Relaxed structures from a DFT study of interstitial H at the (-111) twin boundary in monoclinic HfO2

They can include metastable forms and reference structures, such as a clean host or a free molecule. Learned potentials proposed many of the starting structures, and made any amorphous part.

A periodic cell (HHf120O240, charge +1), relaxed in r2SCAN:
361
Lattice="10.2331 -6.5272 0 9.9524 6.5272 0 3.0351 1.2752 31.4417" pbc="T T T"
O 1.431 0.786 0.101
O 8.158 0.783 0.099
O 14.888 0.786 0.1
O 9.793 -2.659 0.331
O 6.285 3.869 0.33
O 13.019 3.869 0.33
O 6.05 -0.499 0.526
O 12.779 -0.499 0.525
O 9.275 6.029 0.525
Hf 9.729 -4.864 0.583
Hf 6.223 1.661 0.579
Hf 12.957 1.663 0.578
Hf 8.057 -1.308 0.793
Hf 14.786 -1.307 0.792
Hf 11.282 5.22 0.793
Hf 4.847 -1.997 1.189
Hf 11.576 -1.998 1.183
Hf 8.071 4.53 1.177
O 6.768 -2.865 1.298
O 13.497 -2.866 1.298
Hf 3.045 1.619 1.304
Hf 9.775 1.618 1.299
Hf 16.503 1.619 1.305
O 9.994 3.662 1.299
O 3.259 -0.542 1.641
O 9.987 -0.542 1.637
O 16.717 -0.541 1.636
O 11.293 -4.014 1.895
O 7.789 2.513 1.884
O 14.518 2.513 1.894
O 8.514 -4.83 2.211
O 5.007 1.693 2.206
O 11.74 1.693 2.204
O 7.783 -0.857 2.855
O 14.513 -0.854 2.852
O 11.009 5.676 2.854
O 5.004 -1.687 3.236
O 11.731 -1.688 3.232
O 8.226 4.839 3.228
O 2.809 1.409 3.479
O 9.539 1.408 3.473
O 16.267 1.409 3.479
Hf 2.993 -0.777 3.761
Hf 9.72 -0.777 3.757
Hf 16.451 -0.778 3.755
O 9.56 -2.815 3.891
O 6.05 3.71 3.877
O 12.787 3.71 3.885
Hf 11.509 -3.732 4.031
Hf 8.004 2.79 4.014
Hf 14.736 2.793 4.033
Hf 8.268 -4.375 4.202
Hf 11.499 2.147 4.189
Hf 4.76 2.15 4.196
O 10.214 -5.26 4.387
O 6.705 1.265 4.377
O 13.441 1.263 4.383
Hf 6.522 -0.768 4.459
Hf 13.253 -0.772 4.453
Hf 9.747 5.763 4.451
O 6.754 -2.961 4.776
O 13.475 -2.961 4.775
O 9.985 3.567 4.757
O 4.528 0.125 4.98
O 11.259 0.125 4.972
O 17.988 0.126 4.974
O 8.446 -0.664 5.359
O 15.178 -0.676 5.357
O 11.671 5.858 5.36
O 11.298 -3.279 6.034
O 14.527 3.249 6.032
O 7.799 3.253 6.002
O 8.498 -4.096 6.404
O 4.982 2.428 6.391
O 11.727 2.428 6.389
O 6.273 -0.998 6.615
O 13 -0.992 6.609
O 9.498 5.531 6.607
Hf 6.515 -3.186 6.917
Hf 13.231 -3.186 6.919
Hf 9.76 3.342 6.875
O 9.548 1.309 7.034
O 16.275 1.304 7.032
O 2.816 1.305 7.051
Hf 4.76 0.409 7.168
Hf 11.494 0.411 7.154
Hf 18.225 0.413 7.16
Hf 14.976 -0.245 7.346
Hf 8.249 -0.246 7.351
Hf 11.472 6.274 7.355
O 3.469 -1.141 7.501
O 10.193 -1.137 7.497
O 16.925 -1.141 7.5
Hf 10.005 -3.173 7.61
Hf 6.485 3.349 7.558
Hf 13.231 3.351 7.606
O 10.25 -5.371 7.92
O 6.732 1.158 7.909
O 13.465 1.161 7.919
O 8.02 -2.255 8.144
O 14.74 -2.256 8.129
O 11.244 4.261 8.128
O 8.44 3.432 8.441
O 11.941 -3.078 8.514
O 15.174 3.436 8.509
O 4.562 0.825 9.189
O 11.302 0.824 9.171
O 18.028 0.847 9.166
O 1.756 0.035 9.572
O 15.208 0.046 9.551
O 8.475 0.059 9.571
O 6.257 3.116 9.71
O 9.76 -3.412 9.767
O 12.989 3.136 9.764
Hf 6.475 0.931 10.053
Hf 13.222 0.931 10.062
Hf 19.973 0.945 10.065
O 9.523 5.423 10.121
O 6.305 -1.099 10.156
O 13.034 -1.098 10.176
Hf 8.253 -1.984 10.321
Hf 14.977 -1.981 10.307
Hf 11.478 4.543 10.33
Hf 8.213 3.859 10.357
Hf 11.735 -2.648 10.508
Hf 14.964 3.898 10.487
O 10.165 2.983 10.606
O 13.696 -3.539 10.652
Hf 10.039 0.94 10.75
Hf 16.755 0.93 10.738
O 16.923 2.976 10.67
Hf 3.277 0.958 10.79
O 16.915 -1.27 11.032
O 10.207 -1.246 11.049
O 13.45 5.3 11.063
O 11.519 -4.668 11.306
O 8.012 1.91 11.297
O 14.739 1.856 11.294
O 18.689 0.9 11.676
O 11.962 1.045 11.68
O 5.255 1.07 11.695
H 8.713 5.376 12.06
O 8.003 -1.509 12.324
O 14.73 -1.513 12.333
O 11.27 4.972 12.345
O 8.576 4.497 12.488
O 15.182 4.184 12.645
O 11.938 -2.344 12.67
O 3.043 0.726 12.923
O 9.769 0.706 12.886
O 16.485 0.717 12.889
O 9.723 -3.505 13.189
Hf 9.963 -1.461 13.217
Hf 13.235 5.094 13.216
Hf 16.628 -1.397 13.26
Hf 8.18 2.095 13.328
Hf 14.895 2.17 13.325
O 12.984 3.048 13.252
O 6.383 3.088 13.251
Hf 11.682 -4.333 13.463
Hf 4.984 1.499 13.727
Hf 11.692 1.495 13.737
Hf 18.423 1.464 13.723
Hf 13.482 -1.488 13.946
O 20.391 0.634 13.921
Hf 6.803 -1.522 13.957
O 7.031 0.674 14.028
O 13.674 0.684 14.007
Hf 10.118 5.079 14.038
O 13.581 -3.65 14.136
O 16.67 2.827 14.208
O 9.882 2.883 14.179
O 4.906 -0.572 14.418
O 11.568 -0.617 14.462
O 18.304 -0.642 14.468
O 8.713 -1.252 14.788
O 15.387 -1.226 14.819
O 11.986 5.34 14.818
O 11.416 -3.658 15.52
O 5.162 2.325 15.596
O 11.824 2.35 15.592
O 18.57 2.288 15.58
O 14.597 3.376 15.824
O 7.892 3.385 15.917
O 6.764 -1.852 16.146
O 13.37 -1.846 16.137
O 10.032 0.5 16.247
O 10.016 4.707 16.17
O 16.762 0.443 16.287
O 3.357 0.457 16.286
Hf 13.449 -4.022 16.391
Hf 16.636 2.523 16.429
Hf 9.882 2.566 16.454
Hf 4.818 -1.034 16.603
Hf 18.246 -1.038 16.609
Hf 11.549 -0.87 16.641
Hf 8.228 -0.452 16.8
Hf 14.946 -0.44 16.824
Hf 11.474 6.118 16.856
Hf 9.969 -4.071 17.042
O 6.26 0.414 16.987
O 19.711 0.42 17.008
O 12.956 0.477 17.051
Hf 6.45 2.486 17.118
Hf 13.164 2.549 17.085
O 9.746 -1.877 17.309
O 16.378 -1.848 17.398
O 12.899 4.688 17.404
O 8.358 1.589 17.637
O 15.073 1.612 17.607
O 11.894 -4.893 17.657
O 14.65 -3.906 18.018
O 17.887 2.621 17.998
O 11.129 2.651 18.026
O 11.885 -1.59 18.561
O 8.368 4.929 18.576
O 15.104 4.933 18.566
O 7.968 -0.78 18.911
O 14.659 -0.737 18.941
O 11.169 5.794 18.955
O 10.139 -3.832 19.223
O 13.359 2.705 19.241
O 6.64 2.697 19.259
Hf 9.931 -1.667 19.501
Hf 16.645 -1.637 19.534
O 10.132 0.399 19.546
Hf 13.146 4.891 19.543
O 3.396 0.408 19.585
O 16.844 0.409 19.562
Hf 11.658 -5.229 19.783
Hf 8.165 1.274 19.771
Hf 14.877 1.29 19.769
Hf 4.665 1.965 19.966
Hf 11.391 1.964 19.966
Hf 18.124 1.962 19.952
O 16.162 2.831 20.142
O 12.939 -3.69 20.174
Hf 6.434 -1.663 20.178
Hf 13.152 -1.656 20.186
O 9.427 2.826 20.167
Hf 9.644 4.869 20.187
O 6.195 0.514 20.479
O 12.91 0.529 20.492
O 19.64 0.528 20.493
O 8.406 -2.547 20.718
O 15.129 -2.535 20.725
O 11.622 3.988 20.727
O 11.204 -1.719 21.076
O 17.94 -1.709 21.09
O 14.446 4.804 21.087
O 8.376 0.782 21.746
O 15.097 0.797 21.744
O 21.826 0.792 21.756
O 4.442 1.654 22.123
O 11.164 1.658 22.122
O 17.892 1.656 22.119
O 6.663 -1.452 22.335
O 13.382 -1.447 22.337
O 9.88 5.079 22.341
Hf 6.426 0.736 22.644
Hf 13.15 0.742 22.648
Hf 19.878 0.74 22.65
O 10.122 -3.746 22.715
O 6.618 2.781 22.716
O 13.344 2.784 22.719
Hf 8.168 -2.856 22.911
Hf 14.895 -2.855 22.914
Hf 11.39 3.675 22.917
Hf 11.417 -2.203 23.076
Hf 7.913 4.322 23.082
Hf 14.645 4.322 23.082
O 9.464 -1.313 23.258
O 16.188 -1.311 23.257
Hf 2.931 0.732 23.343
Hf 9.66 0.73 23.343
Hf 16.387 0.732 23.339
O 12.688 5.217 23.257
O 12.927 -3.608 23.638
O 9.421 2.917 23.641
O 16.15 2.918 23.64
O 4.916 -0.185 23.852
O 11.64 -0.182 23.852
O 18.367 -0.183 23.854
O 7.71 0.676 24.227
O 14.439 0.678 24.227
O 21.167 0.679 24.231
O 15.101 -3.344 24.894
O 11.596 3.184 24.896
O 18.325 3.181 24.893
O 11.181 -2.515 25.249
O 7.675 4.013 25.251
O 14.405 4.012 25.252
O 3.167 0.947 25.488
O 9.894 0.946 25.489
O 16.621 0.947 25.487
Hf 13.16 -3.397 25.808
O 6.648 -1.36 25.811
O 13.376 -1.359 25.81
Hf 9.655 3.13 25.81
Hf 16.385 3.129 25.809
O 9.87 5.168 25.811
Hf 11.416 -0.494 26.026
Hf 18.144 -0.493 26.027
Hf 14.641 6.033 26.027
Hf 7.925 0.185 26.216
Hf 14.653 0.186 26.216
Hf 11.149 6.712 26.217
O 5.955 1.065 26.406
O 12.683 1.065 26.405
O 19.411 1.065 26.408
Hf 9.667 -3.414 26.462
Hf 6.161 3.114 26.463
Hf 12.89 3.114 26.465
O 9.441 -1.229 26.732
O 16.169 -1.228 26.732
O 12.665 5.299 26.733
O 11.639 -4.31 27.036
O 8.133 2.218 27.036
O 14.861 2.218 27.037
O 14.433 -3.455 27.415
O 10.928 3.073 27.416
O 17.658 3.072 27.414
O 11.665 -1.173 27.955
O 18.392 -1.173 27.956
O 14.888 5.354 27.956
O 7.713 -0.136 28.351
O 14.441 -0.137 28.35
O 10.937 6.39 28.352
O 9.905 -3.21 28.595
O 6.398 3.318 28.596
O 13.126 3.318 28.598
Hf 9.625 -1.027 28.893
Hf 16.352 -1.026 28.894
Hf 12.848 5.501 28.896
O 3.107 1.041 28.974
O 9.835 1.041 28.973
O 16.563 1.041 28.973
Hf 7.842 1.904 29.174
Hf 14.571 1.903 29.174
Hf 21.3 1.904 29.176
Hf 14.773 -4.037 29.386
Hf 11.268 2.489 29.386
Hf 17.998 2.491 29.385
Hf 12.892 -1.072 29.553
Hf 9.386 5.456 29.553
Hf 16.117 5.456 29.552
O 6.012 1.001 29.704
O 12.741 1.001 29.705
O 19.47 1.002 29.707
O 12.822 -3.23 29.838
O 9.318 3.297 29.838
O 16.046 3.297 29.837
O 8.19 -1.866 30.162
O 14.917 -1.862 30.168
O 11.413 4.669 30.174
O 10.945 -0.868 30.376
O 17.672 -0.867 30.376
O 14.17 5.659 30.377
O 7.349 2.686 31.181
O 14.08 2.686 31.18
O 20.808 2.687 31.183

A periodic cell (HHf120O240, charge +1), relaxed in r2SCAN:
361
Lattice="10.2331 -6.5272 0 9.9524 6.5272 0 3.0351 1.2752 31.4417" pbc="T T T"
O 10.009 -2.777 0.201
O 6.503 3.75 0.202
O 13.231 3.751 0.201
O 6.272 -0.616 0.394
O 12.999 -0.616 0.394
O 9.496 5.911 0.394
Hf 9.951 -4.983 0.45
Hf 6.445 1.544 0.452
Hf 13.174 1.544 0.451
Hf 8.279 -1.425 0.663
Hf 15.007 -1.425 0.664
Hf 11.503 5.103 0.664
Hf 5.069 -2.117 1.046
Hf 11.797 -2.116 1.049
Hf 8.293 4.41 1.047
O 6.992 -2.983 1.168
O 13.719 -2.983 1.168
Hf 3.267 1.502 1.174
Hf 9.995 1.502 1.173
Hf 16.724 1.501 1.172
O 10.215 3.544 1.168
O 3.484 -0.658 1.504
O 10.212 -0.659 1.505
O 16.941 -0.659 1.503
O 11.516 -4.132 1.759
O 8.011 2.395 1.759
O 14.74 2.395 1.756
O 8.737 -4.95 2.075
O 5.231 1.578 2.076
O 11.959 1.577 2.076
O 8.011 -0.969 2.72
O 14.739 -0.971 2.719
O 11.235 5.557 2.72
O 5.23 -1.804 3.096
O 11.959 -1.804 3.098
O 8.454 4.722 3.097
O 3.035 1.292 3.346
O 9.763 1.292 3.346
O 16.492 1.292 3.344
Hf 3.222 -0.894 3.624
Hf 9.95 -0.893 3.625
Hf 16.679 -0.894 3.623
O 13.01 3.595 3.749
O 9.788 -2.932 3.751
O 6.282 3.595 3.752
Hf 11.739 -3.849 3.897
Hf 8.232 2.678 3.895
Hf 14.961 2.676 3.892
Hf 8.499 -4.493 4.063
Hf 4.991 2.036 4.067
Hf 11.72 2.035 4.065
O 10.443 -5.379 4.249
O 6.936 1.149 4.249
O 13.664 1.149 4.248
Hf 6.751 -0.883 4.32
Hf 13.48 -0.885 4.322
Hf 9.976 5.642 4.32
O 6.986 -3.076 4.631
O 13.711 -3.076 4.638
O 10.205 3.451 4.638
O 4.759 0.009 4.841
O 11.487 0.009 4.842
O 18.217 0.009 4.838
O 8.677 -0.784 5.223
O 15.405 -0.784 5.221
O 11.902 5.741 5.223
O 11.534 -3.393 5.893
O 8.028 3.132 5.893
O 14.759 3.135 5.885
O 8.732 -4.214 6.26
O 5.224 2.314 6.263
O 11.951 2.315 6.261
O 6.506 -1.111 6.475
O 13.234 -1.111 6.477
O 9.729 5.418 6.476
Hf 6.757 -3.302 6.763
Hf 13.475 -3.301 6.779
Hf 9.968 3.226 6.776
O 3.05 1.19 6.903
O 9.779 1.192 6.906
O 16.51 1.191 6.899
Hf 4.999 0.296 7.021
Hf 11.726 0.297 7.024
Hf 18.456 0.296 7.02
Hf 1.754 -0.362 7.214
Hf 8.482 -0.363 7.216
Hf 15.211 -0.363 7.214
O 3.701 -1.255 7.363
O 10.429 -1.253 7.362
O 17.156 -1.254 7.356
Hf 10.241 -3.29 7.466
Hf 6.732 3.238 7.465
Hf 13.461 3.235 7.455
O 10.479 -5.482 7.782
O 6.974 1.044 7.781
O 13.7 1.044 7.778
O 8.255 -2.376 7.996
O 14.981 -2.376 8
O 11.473 4.152 7.997
O 15.408 3.318 8.343
O 12.181 -3.199 8.368
O 8.672 3.336 8.365
O 4.805 0.723 9.033
O 11.532 0.712 9.039
O 18.267 0.705 9.035
O 1.989 -0.073 9.427
O 8.72 -0.069 9.427
O 15.449 -0.075 9.418
O 10.001 -3.514 9.621
O 6.495 3.01 9.62
O 13.227 3.007 9.61
Hf 6.728 0.821 9.923
Hf 13.453 0.82 9.921
Hf 20.187 0.821 9.924
O 6.546 -1.214 10.003
O 13.269 -1.21 10.017
O 9.767 5.315 10.027
Hf 8.495 -2.096 10.178
Hf 15.218 -2.095 10.177
Hf 11.704 4.421 10.167
Hf 11.972 -2.734 10.348
Hf 8.466 3.784 10.341
Hf 15.226 3.765 10.302
O 13.923 -3.653 10.512
O 10.412 2.868 10.499
O 17.155 2.861 10.488
Hf 3.535 0.845 10.611
Hf 10.265 0.829 10.626
Hf 17 0.818 10.616
O 10.441 -1.355 10.921
O 17.169 -1.362 10.918
O 13.688 5.162 10.872
O 14.984 1.736 11.142
O 11.754 -4.78 11.152
O 8.246 1.747 11.16
O 5.467 0.902 11.542
O 12.201 0.926 11.549
O 18.932 0.911 11.548
O 8.246 -1.663 12.192
O 14.969 -1.648 12.188
O 11.498 4.843 12.194
O 12.183 -2.458 12.505
O 8.693 4.08 12.511
O 15.438 4.055 12.468
O 3.265 0.572 12.749
O 16.725 0.592 12.749
O 9.994 0.596 12.76
Hf 13.534 4.919 12.946
O 9.995 -3.618 13.122
Hf 10.207 -1.568 13.088
Hf 16.92 -1.567 13.088
O 6.491 2.916 13.107
O 13.236 2.921 13.115
Hf 11.909 -4.482 13.178
Hf 8.409 2.041 13.189
Hf 15.147 2.021 13.168
Hf 5.194 1.361 13.598
Hf 11.923 1.359 13.609
Hf 18.646 1.362 13.609
Hf 7.04 -1.607 13.821
Hf 13.75 -1.609 13.812
Hf 10.214 4.92 13.778
O 20.683 0.526 13.872
O 7.2 0.555 13.874
O 13.933 0.556 13.87
O 13.67 -3.819 14.064
O 10.175 2.724 14.071
O 16.888 2.705 14.083
O 5.084 -0.744 14.279
O 11.82 -0.721 14.297
O 18.545 -0.719 14.29
O 12.272 5.194 14.638
O 8.935 -1.355 14.659
O 15.659 -1.358 14.656
H 12.731 6.054 14.858
O 5.316 2.191 15.466
O 12.067 2.232 15.461
O 18.793 2.195 15.47
O 11.591 -3.302 15.724
O 8.099 3.244 15.72
O 14.819 3.258 15.758
O 6.968 -1.957 16.01
O 13.69 -1.96 16.004
O 3.425 0.329 16.048
O 10.219 4.615 15.958
O 16.989 0.331 16.141
O 10.264 0.351 16.132
Hf 13.599 -4.104 16.29
Hf 10.114 2.413 16.294
Hf 16.837 2.407 16.306
Hf 5.01 -1.178 16.473
Hf 11.735 -1.151 16.466
Hf 18.446 -1.159 16.46
Hf 8.431 -0.557 16.677
Hf 15.155 -0.561 16.677
Hf 11.573 5.981 16.835
O 6.43 0.295 16.856
O 13.167 0.307 16.859
O 19.865 0.307 16.922
Hf 10.141 -4.141 16.972
Hf 6.64 2.364 16.955
Hf 13.371 2.377 16.968
O 9.871 -1.966 17.258
O 16.593 -1.98 17.254
O 13.086 4.578 17.282
O 12.054 -5.043 17.529
O 8.553 1.476 17.486
O 15.287 1.472 17.493
O 4.598 2.482 17.882
O 11.333 2.53 17.889
O 18.065 2.522 17.894
O 12.076 -1.717 18.435
O 8.575 4.8 18.43
O 15.303 4.811 18.439
O 8.139 -0.864 18.811
O 14.868 -0.868 18.809
O 11.347 5.67 18.855
O 10.331 -3.941 19.13
O 6.826 2.571 19.107
O 13.56 2.577 19.12
Hf 10.116 -1.756 19.399
Hf 16.841 -1.765 19.39
O 3.577 0.287 19.446
O 10.32 0.292 19.436
O 17.05 0.283 19.445
Hf 13.351 4.76 19.417
Hf 8.348 1.161 19.64
Hf 15.082 1.161 19.643
Hf 11.85 -5.336 19.683
Hf 4.86 1.84 19.836
Hf 11.587 1.846 19.838
Hf 18.315 1.844 19.841
O 13.133 -3.809 20.049
O 9.623 2.708 20.036
O 16.355 2.711 20.031
Hf 6.63 -1.779 20.056
Hf 13.349 -1.769 20.052
Hf 9.823 4.74 20.074
O 6.38 0.403 20.363
O 13.111 0.405 20.362
O 19.834 0.409 20.379
O 8.596 -2.656 20.599
O 15.328 -2.663 20.59
O 11.818 3.868 20.6
O 11.409 -1.828 20.958
O 7.898 4.685 20.958
O 14.642 4.69 20.962
O 8.569 0.67 21.618
O 15.298 0.674 21.621
O 11.792 7.201 21.638
O 4.636 1.536 21.995
O 11.365 1.54 21.993
O 18.09 1.542 22
O 6.858 -1.566 22.214
O 13.587 -1.566 22.209
O 10.074 4.959 22.219
Hf 6.623 0.62 22.521
Hf 13.352 0.623 22.52
Hf 20.075 0.624 22.532
O 10.322 -3.861 22.587
O 6.816 2.663 22.59
O 13.545 2.666 22.591
Hf 8.367 -2.969 22.79
Hf 15.094 -2.972 22.785
Hf 11.592 3.556 22.79
Hf 11.62 -2.32 22.952
Hf 8.11 4.203 22.96
Hf 14.845 4.204 22.96
O 9.664 -1.428 23.133
O 16.389 -1.429 23.131
O 12.887 5.099 23.132
Hf 3.134 0.614 23.225
Hf 9.859 0.614 23.213
Hf 16.585 0.614 23.216
O 13.129 -3.726 23.514
O 9.623 2.799 23.515
O 16.352 2.801 23.517
O 5.114 -0.302 23.728
O 11.842 -0.3 23.724
O 18.566 -0.301 23.729
O 7.912 0.561 24.101
O 14.639 0.562 24.102
O 21.368 0.564 24.109
O 15.305 -3.463 24.765
O 11.801 3.064 24.768
O 18.53 3.062 24.768
O 11.386 -2.632 25.123
O 7.88 3.895 25.123
O 14.609 3.895 25.126
O 3.371 0.829 25.364
O 10.098 0.829 25.36
O 16.825 0.83 25.362
Hf 13.366 -3.513 25.683
O 6.854 -1.477 25.681
O 13.582 -1.476 25.681
Hf 9.862 3.012 25.684
Hf 16.591 3.012 25.685
O 10.076 5.051 25.683
Hf 11.622 -0.611 25.899
Hf 18.35 -0.61 25.903
Hf 14.847 5.916 25.903
Hf 8.132 0.067 26.09
Hf 14.859 0.068 26.091
Hf 11.355 6.594 26.095
Hf 9.874 -3.531 26.337
O 6.161 0.947 26.281
O 12.889 0.947 26.281
O 19.616 0.947 26.285
Hf 6.367 2.995 26.335
Hf 13.096 2.996 26.338
O 9.649 -1.346 26.605
O 16.377 -1.346 26.605
O 12.873 5.181 26.607
O 11.845 -4.426 26.909
O 8.341 2.1 26.908
O 15.068 2.101 26.91
O 14.642 -3.569 27.287
O 11.137 2.957 27.288
O 17.866 2.959 27.289
O 11.875 -1.293 27.826
O 18.603 -1.295 27.827
O 15.1 5.232 27.827
O 7.925 -0.255 28.222
O 14.653 -0.254 28.223
O 11.148 6.272 28.225
O 10.113 -3.327 28.47
O 6.608 3.2 28.469
O 13.336 3.2 28.471
Hf 9.837 -1.144 28.768
Hf 16.565 -1.145 28.768
O 3.32 0.923 28.842
O 10.048 0.923 28.842
O 16.777 0.923 28.842
Hf 13.06 5.382 28.769
Hf 8.055 1.786 29.048
Hf 14.784 1.786 29.049
Hf 21.512 1.787 29.049
Hf 4.754 2.37 29.258
Hf 11.482 2.37 29.259
Hf 18.21 2.37 29.258
Hf 13.104 -1.19 29.424
Hf 9.599 5.337 29.426
Hf 16.329 5.337 29.425
O 6.226 0.883 29.576
O 12.954 0.883 29.576
O 19.682 0.883 29.577
O 13.039 -3.348 29.707
O 9.534 3.18 29.707
O 16.263 3.18 29.708
O 8.404 -1.972 30.048
O 15.132 -1.976 30.045
O 11.628 4.554 30.049
O 11.16 -0.986 30.246
O 17.888 -0.986 30.246
O 14.384 5.542 30.246
O 21.027 2.567 31.05
O 7.57 2.568 31.05
O 14.298 2.568 31.05
O 4.685 1.944 31.41
O 11.413 1.943 31.411
O 18.142 1.943 31.41
